Formula, Space group, Case, Method, Remark, Mean electron effective mass [m_e]
Ge2SiN4, P2_1/m, +3% isotropic strain within the (001) plane, DFT (LDA), -, 0.34
Sn2LaKO6, P4/mmm, -, LAK, -, 0.26
matlockite-type BaFCl, P4/nmm, under 1 GPa, PBEsol+D3, -, 0.57
PbGeHf2O6, P4/mmm, -, DFT-PBEsol, doubtful, 0.28
Na2GeO3, Cmc21, -, DFT-PBEsol, -, 0.42
ordered In0.5Ga0.5N, P6_3mc, under 4 GPa, rSCAN, -, 0.11
GeCr2SiS6, R3, -, rVV10, not the ground state; doubtful, 2.30
AuBr, -, ultrathin sheet, PW91, -, 1.66
Mg4SSeTe2, Aem2, -, r2SCAN+rVV10, -, 0.22
PbMgSeTe, P3m1, at 1.5 GPa, revTPSS, -, 0.41
Mg2Pb3S4Se, Imm2, -, rev-vdW-DF2, -, 0.28
RbH8InN4, P4/n, -0.75% biaxial strain in the (001) plane, DFT-PBEsol, -, 0.40